Computed values

Tl2Ga2SeTe3 (Pmm2) (at 4.5 GPa) was studied in DFT (PBEsol), where its density of electronic states g(E) within roughly 0.2 eV on either side of the Fermi level equals 0.402 states/eV per atom.